Calculated properties

When BaBe2Si2O7 (barylite, orthorhombic) is measured, the refractive index is 1.7 (at 589 nm, single value).
Task: estimate the r²SCAN shifted to the HSE06 gap result for clinobarylite (BaBe₂Si₂O₇).
Answer: refractive index at 589 nm (along a) 1.68, refractive index at 589 nm (along b) 1.69 and refractive index at 589 nm (along c) 1.69

Task: estimate the r2SCAN result for Cu5AuZn4 [P4/mmm].
Answer: volume 12.8 Å³/atom